First-principles data

* the reaction AlH2* + CoCl2* → AlH2Cl* + CoCl* on Al/Co-terminated CoAl(110): harmonic transition-state theory on optB88-vdW//rev-vdW-DF2 (remark: the same calculation in rev-vdW-DF2 missed its lab check on barriers; the program warned about an electronic state; the saddle is only one stage's, and another may be higher; DFT didn't follow the whole path) log₁₀(k_−1/s⁻¹), reverse step, per site with θ = 1 for each reacting adsorbate, T = 300 °C 2.8
* dissociation of adsorbed SiBrI into adsorbed SiBr and I on Si/Ti-terminated C54 TiSi<sub>2</sub>(131) (a < b < c setting): harmonic transition-state theory on optB88-vdW//rev-vdW-DF2 (remark: the same calculation in rev-vdW-DF2 missed its lab check on barriers; a lower path, on which other bonds change too, may exist; the barrier may be far too high, as the path may not begin at the reactant's lowest pose; the path may not begin at the reactant's pose) log₁₀(k_−1/s⁻¹), reverse step, per site with θ = 1 for each reacting adsorbate, T = 300 °C 5.8
* SiH<sub>2</sub>F(ads) → SiHF(ads) + H(ads) on hexagonal MoSi<sub>2</sub>(10-11) (Si termination): harmonic transition-state theory on RPBE//rev-vdW-DF2 log₁₀(k_−1/s⁻¹), reverse step, per site with θ = 1 for each reacting adsorbate, T = 300 °C 7.0
* the reaction SiH3* → SiH2* + H* on Ru(0001): harmonic transition-state theory on RPBE//rev-vdW-DF2 log₁₀(k_−1/s⁻¹), reverse step, per site with θ = 1 for each reacting adsorbate, T = 300 °C 12.2